Within HSE06 hybrid DFT, Cd_Ga-Zn_Ga in wurtzite gallium(III) nitride (charge 0, spin 1, about C1 symmetry, nucleus: Ga with 4 N at 1.94 to 1.95 Å, 4.77 Å from the atom with the most spin) (remark: the isotropic part lacks core polarization) is found to have a ⁶⁹Ga principal hyperfine coupling constant (smallest in magnitude) of -38.7 MHz, an intermediate-magnitude principal value of the ⁶⁹Ga hyperfine tensor of -40.3 MHz and a ⁶⁹Ga principal hyperfine coupling constant (largest in magnitude) of -40.5 MHz. Sn_Ga-V_Ga in β-gallia (charge 0, spin 1, on the Ga site with 4 O at a mean 1.84 Å and the Ga site with 4 O at a mean 1.84 Å, about C2h symmetry, nucleus: Ga with 6 O at 1.92 to 2.08 Å, 1.98 Å from the atom with the most spin, mean of 4 alike) was studied in HSE06 hybrid DFT (remark: the isotropic part lacks core polarization), where its ⁶⁹Ga principal hyperfine coupling constant (smallest in magnitude) equals -41.4 MHz, its intermediate-magnitude principal value of the ⁶⁹Ga hyperfine tensor equals -41.7 MHz and its ⁶⁹Ga principal hyperfine coupling constant (largest in magnitude) equals -42.4 MHz. Co_Ga in ZB gallium(III) arsenide (charge -1, spin 3/2, about Td symmetry, nucleus: Ga with 4 As at 2.45 to 2.46 Å, 8.01 Å from the atom with the most spin, mean of 12 alike) was studied in HSE06 hybrid DFT (remark: the isotropic part lacks core polarization), where its ⁶⁹Ga principal hyperfine coupling constant (smallest in magnitude) equals 2.60 MHz, its intermediate-magnitude principal value of the ⁶⁹Ga hyperfine tensor equals 2.61 MHz and its ⁶⁹Ga principal hyperfine coupling constant (largest in magnitude) equals 3.10 MHz. O_P-V_Ga in zinc blende gallium(III) phosphide (F-43m, #216) (charge 0, spin 1, about C3v symmetry, nucleus: Ga with 4 P at 2.36 to 2.37 Å, 4.65 Å from the atom with the most spin, mean of 3 alike) was studied in HSE06 hybrid DFT (remark: the isotropic part lacks core polarization), where its ⁶⁹Ga principal hyperfine coupling constant (smallest in magnitude) equals -4.68 MHz, its intermediate-magnitude principal value of the ⁶⁹Ga hyperfine tensor equals -4.85 MHz and its ⁶⁹Ga principal hyperfine coupling constant (largest in magnitude) equals -5.15 MHz.